Calculated properties

Crystal	Space group	System	Method	Result
tetragonal RuSn₂	I4/mcm	-	HISS	density of electronic states g(E) within roughly 0.4 eV on either side of the Fermi level 0.407 states/eV per atom
hexagonal TaMoSi	P-62m	silicon-site antimony (Sb_Si) (6-fold site), 1/9 substitution	SevenNet-0 (machine-learned potential)	energy of substitution 2.06 eV